{"formula": "W2S3Se", "sg": "Cm", "case": "+2% biaxial strain in the (100) plane", "xc": "PBE+D3(BJ)", "longest distance from S to its first shell of neighbours [Å]": 2.427, "strain normal to the (100) plane [%]": -1.048}
{"formula": "W2SSe3", "sg": "P2/m", "case": "+2% biaxial strain in the (001) plane", "xc": "PBE+D3(BJ)", "longest distance from S to its first shell of neighbours [Å]": 2.427, "strain normal to the (001) plane [%]": -0.735}
{"formula": "Ge4SSe2Te", "sg": "Pm", "case": "-2.25% uniaxial strain along [010]", "xc": "rev-vdW-DF2", "longest distance from S to its first shell of neighbours [Å]": 2.501, "mean transverse strain [%]": 1.025}
{"formula": "Pb1 S1 Sn1 Te1", "sg": "No. 25", "xc": "LDA", "longest distance from S to its first shell of neighbours [Å]": 3.042}
{"formula": "Mn1 S2", "sg": "No. 58", "case": "under biaxial strain of +4.5% in the (001) plane", "xc": "PBE", "longest distance from S to its first shell of neighbours [Å]": 2.548, "strain normal to the (001) plane [%]": -1.473}
{"formula": "CdZn5S6", "sg": "Cm", "case": "+1.6% biaxial strain in the (100) plane", "xc": "PBE", "longest distance from S to its first shell of neighbours [Å]": 2.557, "strain normal to the (100) plane [%]": -1.304}
{"formula": "S2 Si1", "sg": "No. 14", "case": "under biaxial strain of +1% in the (100) plane", "xc": "PBE+D3(BJ)", "longest distance from S to its first shell of neighbours [Å]": 2.150, "strain normal to the (100) plane [%]": -0.412}
{"formula": "Ag1 As3 Cu4 S4", "sg": "No. 6", "case": "P = 2 GPa", "xc": "PBE", "longest distance from S to its first shell of neighbours [Å]": 2.426, "change in volume [%]": -3.327}